Simulation summary

Within r²SCAN, monoclinic Sn3MgAg2Se4S4 (C2/m) is found to have a net spin moment of 0.00 μB per atom.

triclinic AuNi7Ag23KF48 (P-1) was studied in r²SCAN+U (remark: the magnetic order is undecided), where its net spin moment equals 0.09 μB per atom.